Computed values

compound; system; theory; remark; mean distance from Si to 4 Ga neighbours (for the defect's Si, 64-site cell, one k-point) [Å]
GaAs (gallium arsenide); gallium-silicon pair (Ga(As)–Si(As)), q = -1, point group Cs; PBEsol at r2SCAN's lattice; the structure may be metastable in r2SCAN; 2.411